Crystal, Case, Method, Remark, "Log10 of the net rate per site in s⁻¹, ignoring competing reactions (250 °C)", "Log10 of the net rate per site in s⁻¹, ignoring competing reactions (400 °C)", "Log10 of the net rate per site in s⁻¹, ignoring competing reactions (550 °C)"
amorphous SiO2 with 4.1×10¹⁴ OH/cm², "reaction [C4H7O2]* + MoCl5 → Cl* + [C4H7O2]MoCl4 at a full inhibitor layer of butanoic acid (bound by nPrCOOH + OH* → C4H7O2* + H2O; 3.4 per nm²), less one molecule per cell,, 1.45 nm² cell, gas at 10 Pa", transition-state theory on rev-vdW-DF2//r²SCAN+rVV10, not checked against measurements; one patch of a glass that a learned potential made; the slab has a lower form; with estimated vibrations, -9.4, -7.4, -6.2